At the r²SCAN level, neutral Se on the Te site (Se_{Te}) (site 4 of 6) in a sheet of Bi5SbSe3Te6 (30-atom supercell) (remark: doubtful) shows a valence band maximum below the vacuum level of 5.68 eV.
According to PBEsol+DMFT, Mg2MnCl6 [C2/m] has a calculated band-gap energy of 4.83 eV.
At the r2SCAN+rVV10 level, Ta2RuCoNi4 [Cmmm] shows a density of states within about 0.4 eV of the Fermi energy of 0.599 states/eV per atom and an enthalpy of mixing ΔH_mix from the Cmmm end members Ta2RuCo5 and Ta2RuNi5 of -11.12 meV/atom.
According to HSE06, the (100) surface of MnCo4Ni4 [I4/mmm] (14.8 Å film) has a net magnetization of 1.65 μB/atom.